crystal; symmetry; method; result
orthorhombic Ca3As4; #43; r2SCAN+rVV10; net moment 0.00 μB per atom
tetragonal CsRbS; #129; r2SCAN+rVV10; "density 3.71 g/cm³; energy above competing phases 32 meV/atom; cohesive energy 2.80 eV/atom"
CdAs4; P41212; r2SCAN+rVV10; energy of formation -0.08 eV per atom
cubic PdSi64; #215; r2SCAN; net moment 0.00 μB per atom